Simulation summary

* isolated Cu adatom on a monolayer of Rh grown pseudomorphically on Cu(111): transition-state theory on r2SCAN+rVV10 with PBEsol's prefactor (remark: not checked against measurements; the slab's magnetism may be an artefact; the added element's arrangement is assumed; only a scale, as the barrier is under 3 kT) rate per path of hopping in the easiest direction (25 °C) 1.8e+11 s⁻¹, rate per path of hopping in the easiest direction (100 °C) 2.9e+11 s⁻¹, rate per path of hopping in the easiest direction (250 °C) 5.1e+11 s⁻¹, rate per path of hopping in the easiest direction (400 °C) 6.9e+11 s⁻¹
* isolated Cu adatom on one Ni layer pseudomorphic with Ru(0001): transition-state theory on RPBE with PBEsol's prefactor (remark: not checked against measurements; the added element's arrangement is assumed; only a scale, as the barrier is under 3 kT) rate per path of hopping in the easiest direction (25 °C) 1.3e+11 s⁻¹, rate per path of hopping in the easiest direction (100 °C) 2.2e+11 s⁻¹, rate per path of hopping in the easiest direction (250 °C) 4.2e+11 s⁻¹, rate per path of hopping in the easiest direction (400 °C) 6e+11 s⁻¹
* single Mo adatom on W(110) with Ga in a quarter of its top layer: transition-state theory on PBEsol with r2SCAN+rVV10's prefactor (remark: not checked against measurements; the added element's arrangement is assumed) rate per path of hopping in the easiest direction (25 °C) 5.8e-13 s⁻¹, rate per path of hopping in the easiest direction (100 °C) 5e-08 s⁻¹, rate per path of hopping in the easiest direction (250 °C) 0.021 s⁻¹, rate per path of hopping in the easiest direction (400 °C) 28 s⁻¹
* lone Cu adatom on two epitaxial W monolayers strained to the in-plane lattice of the underlying Mo(110): transition-state theory on r2SCAN+rVV10 (remark: not checked against measurements; the added element's arrangement is assumed) rate per path of hopping in the easiest direction (25 °C) 3.3e+06 s⁻¹, rate per path of hopping in the easiest direction (100 °C) 4.1e+07 s⁻¹, rate per path of hopping in the easiest direction (250 °C) 7.2e+08 s⁻¹, rate per path of hopping in the easiest direction (400 °C) 3.5e+09 s⁻¹
* Co(0001) with a single Co adatom: transition-state theory on RPBE (remark: the same calculation in r2SCAN+rVV10 missed its lab check on barriers) rate per path of hopping in the easiest direction (25 °C) 1.7e+10 s⁻¹, rate per path of hopping in the easiest direction (100 °C) 4.6e+10 s⁻¹
* single Cu adatom on Ta(110) with Ti in a quarter of its top layer: transition-state theory on PBEsol (remark: not checked against measurements; the added element's arrangement is assumed) rate per path of hopping in the easiest direction (25 °C) 1.4e+06 s⁻¹, rate per path of hopping in the easiest direction (100 °C) 2.3e+07 s⁻¹, rate per path of hopping in the easiest direction (250 °C) 5.8e+08 s⁻¹, rate per path of hopping in the easiest direction (400 °C) 3.4e+09 s⁻¹